amorphous-phase InGaZnO$_4$, O atom (bonded to 2 In and 2 Ga; 3.76 Å from the defect) at interstitial H (charge +1; as a hydroxyl; nearest metals Ga at 2.4 Å, Ga at 2.6 Å, In at 2.7 Å, In at 2.8 Å and In at 2.8 Å) / LAK on r2SCAN geometries (remark: such values missed their lab check; a learned potential made the glass) / ¹⁷O quadrupolar coupling constant C_Q -2.36 MHz
a-In–Ga–Zn–O with cation ratio In:Ga:Zn = 2:1:2, O atom (bonded to 1 In and 3 Zn; 2.58 Å from the defect) at interstitial H (charge -1; as H on metal; nearest metals Zn at 1.5 Å, Zn at 1.9 Å, Zn at 2.3 Å, In at 2.7 Å and Zn at 3.3 Å) / r2SCAN meta-GGA (remark: such values missed their lab check; a learned potential made the glass; usually not the lowest form at this charge; includes a lasting rearrangement of the glass) / ¹⁷O quadrupolar coupling constant C_Q -2.96 MHz / asymmetry parameter of the nuclear quadrupole interaction 0.52
amorphous oxide of In and Ga in the atomic ratio 3:1, O atom (bonded to 2 In and 1 Ga; 3.19 Å from the defect) at an O vacancy holding one H (charge +1; as H on metal; the missing O was bonded to 3 In and 1 Ga; nearest metals In at 2.1 Å, In at 2.4 Å, In at 2.5 Å, Ga at 3.2 Å and Ga at 3.4 Å) / HSE06 on r2SCAN geometries (remark: such values missed their lab check; a learned potential made the glass; includes a lasting rearrangement of the glass) / ¹⁷O quadrupolar coupling constant C_Q 5.34 MHz
amorphous In-Ga-Zn oxide (In:Ga:Zn = 2:3:1), O atom (bonded to 1 In and 2 Ga; 3.58 Å from the defect) at interstitial H (charge +1; as a hydroxyl; nearest metals Ga at 2.4 Å, Ga at 2.5 Å, Ga at 2.8 Å, Ga at 2.8 Å and In at 3.2 Å) / r2SCAN meta-GGA (remark: such values missed their lab check; a learned potential made the glass) / ¹⁷O quadrupolar coupling constant C_Q 6.37 MHz / asymmetry parameter of the nuclear quadrupole interaction 0.25
a-In–Ga–Zn–O with cation ratio In:Ga:Zn = 1:1:2, O atom (bonded to 1 Ga and 2 Zn; 2.83 Å from the defect) at an O vacancy holding one H (charge +1; as H on metal; the missing O was bonded to 2 In and 2 Zn; nearest metals Zn at 1.9 Å, In at 2.1 Å, In at 2.5 Å, Zn at 3.0 Å and Ga at 3.4 Å) / HSE06 on r2SCAN geometries (remark: such values missed their lab check; a learned potential made the glass) / ¹⁷O quadrupolar coupling constant C_Q 4.86 MHz
a-In–Ga–Zn–O with cation ratio In:Ga:Zn = 3:1:2, O atom (bonded to 3 In and 1 Ga; 2.97 Å from the defect) at an O vacancy holding one H (charge -1; as H on metal; the missing O was bonded to 3 In; nearest metals In at 1.5 Å, In at 2.2 Å, Ga at 2.5 Å, In at 2.7 Å and In at 3.5 Å) / r2SCAN meta-GGA (remark: such values missed their lab check; a learned potential made the glass; it may ionize in a larger cell; metals trap two of the electrons, and in HSE06 such forms are almost never as stable as charge +1; includes a lasting rearrangement of the glass) / ¹⁷O quadrupolar coupling constant C_Q 2.63 MHz / asymmetry parameter of the nuclear quadrupole interaction 0.33
amorphous oxide of In and Ga in the atomic ratio 1:5, O atom (bonded to 3 Ga; 3.35 Å from the defect) at an O vacancy holding one H (charge +1; as H on metal; the missing O was bonded to 3 Ga; nearest metals Ga at 1.8 Å, Ga at 2.2 Å, Ga at 2.3 Å, Ga at 2.8 Å and Ga at 3.4 Å) / r2SCAN meta-GGA (remark: such values missed their lab check; a learned potential made the glass) / ¹⁷O quadrupolar coupling constant C_Q 5.98 MHz / asymmetry parameter of the nuclear quadrupole interaction 0.47
a-In–Ga–Zn–O with cation ratio In:Ga:Zn = 4:2:3, O atom (bonded to 1 In and 2 Ga; 3.80 Å from the defect) at an O vacancy holding two H (charge +2; as one H on metal and a hydroxyl; the missing O was bonded to 2 In and 2 Ga; nearest metals Ga at 1.8 Å, Ga at 2.2 Å, In at 2.4 Å, In at 2.5 Å and Zn at 3.5 Å) / r2SCAN meta-GGA (remark: such values missed their lab check; a learned potential made the glass) / ¹⁷O quadrupolar coupling constant C_Q -3.06 MHz / asymmetry parameter of the nuclear quadrupole interaction 0.83